Relaxed structures from a DFT study of interstitial Zn at the Ga core of the perfect 60° dislocation in GaAs (F-43m)

They can include metastable forms and reference structures, such as a clean host or a free molecule. Learned potentials proposed many of the starting structures, and made any amorphous part.

The host after the guest has left (288 As and 288 Ga atoms), relaxed in r2SCAN:
576
Lattice="18.9511 -19.7375 -0.8986 22.6495 19.7375 0.508 0 0 16.0337" pbc="T T T"
As 24.793 -0.433 -0.218
Ga 25.337 -2.898 -0.081
As 23.003 -3.695 0.022
Ga 18.332 -2.877 -0.002
Ga 23.188 -6.159 0.134
As 16.09 -3.753 0.084
As 20.646 -16.855 0.204
Ga 23.025 -16.015 0.203
As 23.193 -13.548 0.234
As 25.614 -10.254 0.23
Ga 20.93 -9.447 0.22
As 20.874 -6.985 0.163
As 27.95 -6.877 0.188
Ga 16.266 -6.196 0.22
Ga 16.112 -16.043 0.254
As 16.274 -13.587 0.32
Ga 18.577 -12.741 0.26
Ga 25.558 -12.744 0.252
As 18.623 -10.284 0.265
Ga 27.961 -9.394 0.268
Ga 30.32 -6.023 0.281
Ga 14.062 -9.495 0.38
As 14.009 -7.069 0.385
As 30.542 -3.438 0.358
Ga 11.647 -3.016 0.407
As 11.138 -0.643 0.383
As 11.778 -10.311 0.505
Ga 9.478 -6.37 0.616
Ga 32.997 -2.767 0.578
As 33.568 -0.32 0.637
Ga 35.941 0.423 0.646
As 7.165 -7.052 0.721
As 9.474 -3.987 0.744
As 40.442 -0.434 0.656
As 36.458 2.853 0.82
Ga 5.178 -2.85 0.873
Ga 34.428 7.015 0.949
Ga 1.204 0.444 1.042
Ga 32.103 3.914 0.975
As 32.115 6.313 1.048
As 5.714 -0.433 1.07
Ga 8.137 0.342 1.066
As 8.822 2.755 1.138
As 29.883 3.012 1.119
Ga 27.559 7.074 1.249
Ga 29.815 10.276 1.16
Ga 11.357 3.469 1.27
As 11.315 6.019 1.255
Ga 13.652 6.939 1.335
As 13.66 9.457 1.284
As 27.521 9.496 1.26
Ga 25.337 13.592 1.337
Ga 25.429 3.752 1.434
As 18.403 6.154 1.417
As 25.303 6.199 1.366
Ga 20.709 6.983 1.413
As 20.671 9.446 1.38
Ga 16.006 10.277 1.356
Ga 22.973 10.285 1.353
As 23.034 12.743 1.378
As 16.079 12.761 1.358
Ga 18.434 13.56 1.398
As 25.514 16.045 1.416
As 16.249 2.839 1.473
As 23.196 2.86 1.524
Ga 18.554 3.688 1.505
As 18.639 16.024 1.452
Ga 21.005 16.865 1.458
As 14.442 -0.536 1.552
Ga 16.674 0.392 1.678
Ga 23.615 0.415 1.744
Ga 30.272 0.652 1.703
As 21.351 -0.437 1.767
As 28.132 -0.396 1.853
As 19.509 -3.713 2.027
As 26.61 -3.662 2.049
Ga 21.794 -2.881 1.992
Ga 14.929 -2.923 2.069
As 17.196 -16.885 2.248
Ga 19.53 -16.022 2.215
Ga 22.039 -12.727 2.238
As 22.095 -10.262 2.228
Ga 24.428 -9.441 2.225
As 17.417 -7.015 2.226
As 24.393 -6.969 2.16
Ga 19.7 -6.17 2.158
Ga 26.73 -6.127 2.192
Ga 28.979 -2.808 2.21
As 19.709 -13.562 2.259
Ga 15.167 -12.747 2.336
As 29.121 -10.297 2.295
Ga 17.479 -9.465 2.273
As 31.496 -6.883 2.334
As 15.194 -10.308 2.37
Ga 12.87 -6.272 2.405
As 12.746 -3.857 2.392
Ga 10.635 -9.536 2.531
Ga 33.882 -6.128 2.465
As 10.613 -7.134 2.592
As 34.11 -3.652 2.566
Ga 36.506 -2.869 2.587
Ga 6.079 -6.207 2.748
As 36.986 -0.431 2.665
Ga 39.355 0.416 2.667
Ga 32.516 0.654 2.653
Ga 8.467 -3.089 2.788
Ga 35.421 3.752 2.837
As 6.167 -3.775 2.852
As 33.13 3.023 2.95
As 35.525 6.182 2.932
As 2.28 -0.408 3.042
As 9.051 -0.722 3.092
Ga 4.654 0.445 3.072
As 5.205 2.873 3.104
Ga 7.653 3.635 3.136
Ga 28.773 3.835 3.141
Ga 30.985 7.088 3.075
As 30.962 9.495 3.137
As 7.762 6.126 3.162
As 28.714 6.26 3.215
Ga 10.141 6.913 3.237
As 12.665 2.715 3.314
Ga 12.498 10.328 3.276
Ga 26.395 10.306 3.279
As 26.431 12.743 3.325
Ga 13.146 0.247 3.433
As 26.582 2.907 3.44
Ga 14.986 3.645 3.433
As 14.877 6.129 3.364
As 21.877 6.16 3.423
Ga 17.206 6.969 3.407
Ga 24.155 7.011 3.372
As 17.183 9.444 3.369
As 24.112 9.461 3.351
Ga 19.51 10.265 3.384
As 19.583 12.731 3.399
Ga 21.907 13.569 3.392
Ga 24.442 16.895 3.434
As 19.759 2.858 3.538
Ga 22.036 3.701 3.513
As 22.111 16.028 3.456
As 17.892 -0.441 3.731
Ga 20.157 0.41 3.731
As 24.774 -0.447 3.815
Ga 26.985 0.489 3.805
As 23.02 -3.706 4.025
Ga 18.334 -2.877 4.009
Ga 25.344 -2.882 4.023
As 16.092 -3.751 4.093
As 20.644 -16.855 4.213
Ga 23.023 -16.017 4.211
As 23.19 -13.551 4.243
As 25.611 -10.264 4.242
Ga 20.929 -9.449 4.229
As 20.875 -6.988 4.171
As 27.965 -6.915 4.226
Ga 16.267 -6.194 4.229
Ga 23.189 -6.17 4.15
Ga 16.105 -16.044 4.261
As 16.269 -13.588 4.328
Ga 25.556 -12.752 4.261
Ga 18.574 -12.743 4.268
As 18.622 -10.285 4.273
Ga 27.962 -9.427 4.287
Ga 30.312 -5.994 4.31
As 30.35 -3.445 4.28
Ga 14.066 -9.49 4.388
As 14.011 -7.065 4.393
Ga 11.646 -3.017 4.414
As 11.139 -0.644 4.391
As 11.782 -10.303 4.513
Ga 32.897 -2.749 4.519
Ga 9.477 -6.373 4.622
As 7.165 -7.057 4.727
As 40.437 -0.432 4.665
As 33.478 -0.317 4.672
Ga 35.892 0.428 4.67
As 9.473 -3.989 4.751
As 36.444 2.856 4.826
Ga 5.181 -2.85 4.88
Ga 32.129 3.94 4.99
Ga 34.437 7.026 4.957
As 5.717 -0.433 5.077
Ga 8.139 0.341 5.074
Ga 1.202 0.445 5.051
As 8.822 2.754 5.147
As 32.126 6.334 5.056
As 29.887 3.104 5.16
Ga 27.567 7.051 5.236
Ga 29.816 10.269 5.163
Ga 11.356 3.467 5.278
As 11.314 6.015 5.264
Ga 13.653 6.93 5.346
As 13.664 9.446 5.299
As 27.525 9.479 5.259
Ga 25.338 13.594 5.343
Ga 25.446 3.738 5.44
As 18.403 6.152 5.426
As 25.309 6.185 5.369
Ga 20.708 6.982 5.42
As 20.671 9.444 5.388
Ga 16.01 10.268 5.368
Ga 22.973 10.285 5.36
As 23.037 12.742 5.386
As 16.081 12.752 5.375
Ga 18.439 13.554 5.409
As 25.517 16.047 5.423
As 16.247 2.839 5.482
As 23.206 2.854 5.533
Ga 18.552 3.687 5.515
As 18.663 16.018 5.483
Ga 21.021 16.864 5.478
As 14.441 -0.535 5.56
Ga 16.673 0.393 5.687
As 21.347 -0.442 5.783
As 28.259 -0.37 5.83
Ga 23.608 0.409 5.782
As 19.52 -3.711 6.034
Ga 21.808 -2.883 6.004
As 26.609 -3.652 6.097
Ga 14.927 -2.921 6.075
Ga 30.257 0.89 6.055
Ga 19.528 -16.022 6.222
Ga 22.039 -12.727 6.247
As 22.095 -10.261 6.237
Ga 24.43 -9.442 6.237
As 17.421 -7.011 6.234
As 24.395 -6.967 6.176
Ga 19.703 -6.168 6.168
Ga 26.731 -6.13 6.212
Ga 28.965 -2.783 6.208
As 17.191 -16.885 6.255
As 19.708 -13.562 6.267
Ga 15.175 -12.737 6.346
As 29.122 -10.308 6.313
Ga 17.483 -9.46 6.282
As 31.486 -6.887 6.342
As 15.198 -10.3 6.378
Ga 12.872 -6.269 6.413
As 12.745 -3.856 6.4
Ga 10.639 -9.53 6.54
Ga 33.865 -6.124 6.47
As 34.031 -3.639 6.529
As 10.615 -7.13 6.601
Ga 36.461 -2.868 6.577
As 36.96 -0.432 6.673
Ga 39.343 0.416 6.672
Ga 32.564 0.703 6.746
Ga 6.08 -6.208 6.754
Ga 8.467 -3.089 6.796
As 6.167 -3.776 6.86
Ga 35.451 3.774 6.854
As 35.535 6.2 6.943
As 2.286 -0.41 7.046
As 33.163 3.064 6.97
As 9.05 -0.722 7.101
Ga 4.658 0.445 7.079
As 5.206 2.872 7.112
Ga 7.653 3.634 7.146
Ga 30.995 7.1 7.086
As 30.965 9.505 7.146
Ga 28.759 3.894 7.182
As 7.761 6.124 7.173
As 28.713 6.304 7.236
Ga 10.141 6.906 7.249
As 12.664 2.716 7.324
Ga 12.495 10.326 7.283
Ga 26.396 10.303 7.276
As 26.432 12.741 7.329
Ga 13.144 0.248 7.442
Ga 14.985 3.644 7.443
As 14.877 6.126 7.375
As 21.879 6.158 7.429
Ga 17.206 6.965 7.416
Ga 24.158 7.009 7.373
As 17.186 9.438 7.379
As 24.113 9.459 7.355
Ga 19.513 10.261 7.393
As 19.587 12.725 7.408
Ga 21.911 13.566 7.4
Ga 24.452 16.894 7.444
As 19.761 2.858 7.544
As 26.594 2.904 7.452
Ga 22.04 3.7 7.518
As 22.126 16.024 7.468
As 17.888 -0.44 7.739
Ga 20.154 0.41 7.745
As 24.827 -0.435 7.822
Ga 27.06 0.485 7.802
As 23.026 -3.698 8.042
Ga 18.333 -2.875 8.011
As 16.091 -3.75 8.098
Ga 25.353 -2.876 8.082
As 20.644 -16.855 8.219
Ga 23.023 -16.016 8.219
Ga 20.932 -9.446 8.24
As 20.879 -6.983 8.18
As 27.966 -6.905 8.244
Ga 16.268 -6.192 8.236
Ga 23.193 -6.162 8.168
Ga 16.114 -16.042 8.273
As 16.274 -13.585 8.337
As 23.191 -13.549 8.252
Ga 18.578 -12.74 8.278
Ga 25.556 -12.749 8.271
As 18.626 -10.282 8.282
As 25.612 -10.26 8.253
Ga 27.962 -9.417 8.299
Ga 30.318 -5.98 8.322
As 30.338 -3.43 8.28
Ga 14.069 -9.486 8.397
As 14.011 -7.062 8.401
Ga 11.647 -3.015 8.422
As 11.138 -0.643 8.399
As 11.785 -10.297 8.523
Ga 32.878 -2.765 8.531
Ga 9.479 -6.369 8.631
As 7.167 -7.051 8.736
As 40.443 -0.435 8.66
As 33.493 -0.328 8.721
Ga 35.904 0.43 8.697
As 9.474 -3.987 8.761
As 36.454 2.859 8.842
Ga 5.183 -2.851 8.89
Ga 32.135 3.951 9.008
Ga 34.441 7.032 8.969
As 5.718 -0.434 9.085
Ga 8.139 0.341 9.083
Ga 1.206 0.444 9.052
As 32.128 6.343 9.069
As 8.822 2.754 9.156
As 29.901 3.091 9.167
Ga 27.555 7.085 9.248
Ga 29.817 10.277 9.172
Ga 11.356 3.468 9.289
As 11.314 6.016 9.277
As 13.66 9.452 9.31
As 27.521 9.504 9.268
Ga 25.443 3.746 9.441
As 18.403 6.152 9.435
As 25.307 6.194 9.373
Ga 13.651 6.936 9.355
Ga 20.71 6.982 9.427
As 20.673 9.443 9.397
Ga 16.007 10.27 9.37
Ga 22.975 10.284 9.367
As 23.037 12.741 9.395
As 16.079 12.752 9.373
Ga 18.434 13.554 9.41
Ga 25.34 13.59 9.351
As 25.52 16.043 9.434
As 16.248 2.839 9.49
As 23.206 2.857 9.538
Ga 18.553 3.687 9.522
As 18.648 16.018 9.467
Ga 21.012 16.862 9.472
As 14.439 -0.534 9.568
Ga 16.67 0.392 9.695
As 21.362 -0.434 9.782
Ga 23.634 0.414 9.787
As 28.281 -0.389 9.855
As 19.508 -3.709 10.037
Ga 21.792 -2.879 10.009
As 26.632 -3.627 10.134
Ga 14.929 -2.919 10.083
Ga 30.265 0.885 10.125
Ga 19.534 -16.02 10.231
As 22.099 -10.258 10.247
Ga 24.431 -9.431 10.248
As 17.42 -7.01 10.241
As 24.401 -6.957 10.188
Ga 19.702 -6.166 10.175
Ga 26.737 -6.101 10.232
As 17.201 -16.885 10.265
As 19.711 -13.56 10.276
Ga 22.042 -12.723 10.256
As 29.121 -10.294 10.326
Ga 17.485 -9.459 10.29
Ga 29.048 -2.814 10.321
Ga 15.18 -12.735 10.355
As 15.201 -10.298 10.387
As 31.48 -6.866 10.362
Ga 12.874 -6.266 10.422
As 12.746 -3.853 10.409
Ga 10.641 -9.526 10.549
Ga 33.863 -6.122 10.465
As 34.053 -3.651 10.523
As 10.616 -7.126 10.61
Ga 36.466 -2.877 10.573
As 37.006 -0.444 10.668
Ga 39.369 0.414 10.671
Ga 6.08 -6.207 10.765
Ga 8.468 -3.089 10.807
Ga 32.593 0.705 10.797
As 6.168 -3.775 10.871
Ga 35.46 3.778 10.868
As 33.17 3.074 10.984
As 35.539 6.204 10.954
As 9.05 -0.721 11.11
As 2.283 -0.41 11.052
Ga 4.656 0.444 11.086
As 5.205 2.873 11.12
Ga 30.996 7.109 11.096
Ga 7.653 3.636 11.154
Ga 28.748 3.92 11.166
As 7.762 6.128 11.182
As 28.708 6.326 11.233
As 30.965 9.513 11.156
As 12.666 2.716 11.333
Ga 10.14 6.918 11.259
Ga 26.394 10.308 11.292
Ga 12.491 10.351 11.29
As 26.432 12.745 11.342
As 14.878 6.129 11.382
As 21.877 6.161 11.437
Ga 17.206 6.97 11.424
Ga 24.156 7.012 11.381
As 17.183 9.446 11.386
As 24.112 9.462 11.365
Ga 19.51 10.265 11.399
As 19.581 12.73 11.414
Ga 21.906 13.567 11.407
Ga 24.443 16.893 11.45
Ga 13.145 0.248 11.452
As 26.586 2.924 11.453
Ga 14.987 3.645 11.451
Ga 22.039 3.703 11.524
As 22.113 16.026 11.471
As 19.76 2.858 11.551
As 17.891 -0.439 11.744
Ga 20.158 0.41 11.745
As 24.818 -0.448 11.825
Ga 27.042 0.509 11.788
As 22.998 -3.693 12.033
Ga 18.333 -2.874 12.021
As 16.091 -3.748 12.108
Ga 25.335 -2.908 12.135
As 20.648 -16.854 12.228
Ga 23.026 -16.014 12.228
Ga 20.93 -9.446 12.248
As 20.874 -6.984 12.187
Ga 16.27 -6.191 12.245
Ga 23.186 -6.156 12.175
Ga 16.116 -16.045 12.282
As 16.275 -13.588 12.346
As 23.195 -13.546 12.261
Ga 18.578 -12.741 12.287
Ga 25.56 -12.739 12.279
As 18.624 -10.283 12.29
As 25.619 -10.249 12.262
Ga 27.963 -9.375 12.306
As 27.983 -6.862 12.259
Ga 30.322 -5.835 12.311
Ga 14.073 -9.483 12.405
As 14.013 -7.06 12.41
Ga 11.647 -3.015 12.432
As 11.137 -0.643 12.41
As 11.788 -10.291 12.532
As 30.277 -3.327 12.496
Ga 32.782 -2.823 12.477
Ga 9.479 -6.37 12.641
As 7.166 -7.052 12.746
As 33.592 -0.406 12.681
As 40.449 -0.436 12.67
Ga 35.95 0.411 12.685
As 9.474 -3.987 12.77
As 36.462 2.848 12.848
Ga 5.179 -2.85 12.898
Ga 32.149 3.976 13.015
Ga 34.448 7.041 12.978
As 5.715 -0.433 13.094
Ga 8.137 0.342 13.092
Ga 1.209 0.444 13.061
As 32.133 6.363 13.081
As 8.822 2.755 13.164
As 29.883 3.208 13.173
Ga 29.816 10.276 13.184
Ga 11.357 3.47 13.297
As 11.315 6.019 13.283
Ga 27.558 7.074 13.265
As 13.661 9.457 13.311
As 27.522 9.497 13.28
As 18.403 6.154 13.442
As 25.303 6.199 13.382
Ga 13.652 6.94 13.361
Ga 20.709 6.984 13.436
As 20.67 9.446 13.405
Ga 16.005 10.282 13.381
Ga 22.973 10.285 13.377
As 23.034 12.743 13.403
As 16.07 12.764 13.384
Ga 18.427 13.557 13.419
Ga 25.337 13.593 13.362
As 25.515 16.046 13.442
As 16.249 2.84 13.499
As 23.2 2.862 13.543
Ga 18.554 3.688 13.53
Ga 25.437 3.754 13.452
As 18.64 16.02 13.477
Ga 21.005 16.863 13.483
As 14.442 -0.534 13.577
Ga 16.674 0.392 13.703
As 21.353 -0.436 13.785
As 28.24 -0.43 13.844
Ga 23.62 0.419 13.776
Ga 30.251 0.923 13.815
As 19.507 -3.71 14.049
Ga 21.795 -2.883 14.014
As 26.735 -3.512 14.075
Ga 14.929 -2.92 14.094
Ga 19.534 -16.021 14.239
As 24.405 -6.949 14.188
Ga 19.701 -6.168 14.183
Ga 26.707 -5.977 14.193
As 17.202 -16.885 14.274
As 19.712 -13.561 14.285
Ga 22.042 -12.723 14.264
As 22.099 -10.257 14.254
As 29.124 -10.291 14.322
Ga 17.482 -9.463 14.299
Ga 24.43 -9.422 14.251
As 17.418 -7.013 14.251
As 31.492 -6.863 14.323
Ga 15.172 -12.744 14.363
As 15.196 -10.305 14.396
Ga 12.873 -6.267 14.431
As 12.747 -3.854 14.418
Ga 33.867 -6.101 14.489
As 34.025 -3.625 14.522
Ga 10.64 -9.528 14.56
As 10.615 -7.128 14.619
Ga 36.448 -2.876 14.582
Ga 32.579 0.651 14.646
As 37.019 -0.447 14.681
Ga 39.374 0.412 14.683
Ga 6.079 -6.207 14.774
Ga 8.466 -3.089 14.815
As 6.166 -3.774 14.878
Ga 35.441 3.757 14.867
As 33.149 3.031 14.976
As 35.53 6.187 14.96
As 9.05 -0.722 15.118
As 2.28 -0.408 15.065
Ga 4.654 0.445 15.097
As 5.206 2.874 15.129
Ga 30.989 7.107 15.11
Ga 7.654 3.638 15.162
Ga 28.748 3.909 15.228
As 7.763 6.129 15.188
As 30.964 9.51 15.167
As 12.666 2.716 15.34
As 28.705 6.318 15.258
Ga 10.142 6.92 15.264
Ga 26.395 10.305 15.303
Ga 12.494 10.352 15.291
As 14.878 6.131 15.389
As 21.877 6.161 15.447
Ga 17.206 6.971 15.432
Ga 24.156 7.01 15.395
As 17.182 9.447 15.393
As 24.111 9.461 15.375
Ga 19.51 10.267 15.409
As 19.579 12.733 15.423
As 26.431 12.743 15.35
Ga 21.905 13.568 15.416
Ga 13.146 0.248 15.46
As 26.567 2.945 15.469
Ga 14.987 3.646 15.459
Ga 22.038 3.703 15.533
As 22.112 16.028 15.48
Ga 24.442 16.895 15.46
Ga 30.03 -1.108 15.643
As 19.76 2.858 15.56
Ga 27.012 0.522 15.74
As 17.891 -0.441 15.755
Ga 20.158 0.409 15.751
